DFT results

When lithium hexafluoroarsenate (LiAsF6) in #148 is calculated with DFT (r2SCAN), the rms displacement at 298 K (Li, c) is 0.139 Å, the rms displacement at 298 K (Li, perpendicular to c) is 0.141 Å, the rms displacement at 298 K (As, c) is 0.092 Å, the rms displacement at 298 K (As, perpendicular to c) is 0.099 Å, the rms displacement at 298 K (F, c) is 0.128 Å and the rms displacement at 298 K (F, perpendicular to c) is 0.131 Å. When AgRhS2 in #11 is calculated with DFT (r2SCAN), the rms displacement at 298 K (S, a) is 0.080 Å, the rms displacement at 298 K (S, b) is 0.077 Å and the rms displacement at 298 K (S, c) is 0.074 Å. We ran DFT (r2SCAN) on Ag6BiF12 in P-1 and found that its rms displacement at 298 K (F, a) is 0.178 Å, its rms displacement at 298 K (F, b) is 0.171 Å and its rms displacement at 298 K (F, c) is 0.196 Å. We ran DFT (r2SCAN) on Bi2TiO5 in #36 and found that its rms displacement at 298 K (Bi, a) is 0.093 Å, its rms displacement at 298 K (Bi, b) is 0.089 Å, its rms displacement at 298 K (Bi, c) is 0.095 Å, its rms displacement at 298 K (Ti, a) is 0.077 Å, its rms displacement at 298 K (Ti, b) is 0.079 Å and its rms displacement at 298 K (Ti, c) is 0.083 Å. When sodium magnesium fluoride (NaMgF3) in #62 is calculated with DFT (r2SCAN), the rms displacement at 298 K (F, a) is 0.103 Å, the rms displacement at 298 K (F, b) is 0.105 Å and the rms displacement at 298 K (F, c) is 0.103 Å. When Ti3Ta2C4 in C2/m is calculated with DFT (r2SCAN), the rms displacement at 298 K (C, a) is 0.059 Å, the rms displacement at 298 K (C, b) is 0.057 Å and the rms displacement at 298 K (C, c) is 0.059 Å. We ran DFT (r2SCAN) on beta-mercury tetraborate and found that its rms displacement at 298 K (O, a) is 0.065 Å, its rms displacement at 298 K (O, b) is 0.070 Å and its rms displacement at 298 K (O, c) is 0.066 Å. We ran r2SCAN+rVV10 on alpha-titanium nitride bromide in #59 and found that its rms displacement at 298 K (Br, a) is 0.086 Å, its rms displacement at 298 K (Br, b) is 0.153 Å and its rms displacement at 298 K (Br, c) is 0.103 Å.